- HfW2O8 in P-3m1, +0.8% biaxial strain parallel to (0001): HSE06+D3 calculated lowest direct bandgap 5.336 eV, E_strain 0.983 meV atom⁻¹, average of the two in-plane principal stresses (tension taken as positive) 1.104 GPa